First-principles data

Task: estimate the DFT-HSE06 result for the (1 0 0) face of HfSeTe in F-43m, #216 (9.7 Å film).
Answer: ionisation energy 5.30 eV

Task: estimate the DFT-r2SCAN result for the (1 0 0) face of TiGeO4 in C2/m, #12 (14.0 Å film).
Answer: ionisation energy 6.44 eV

Task: estimate the DFT (LDA) result for a sheet of PtSSe in C2/m (1 layer).
Answer: ionisation energy 6.14 eV

Task: estimate the DFT-PBEsol result for the (0 1 0) face of BeZnS2 in Pmn2_1, #31 (14.5 Å film).
Answer: ionisation energy 6.00 eV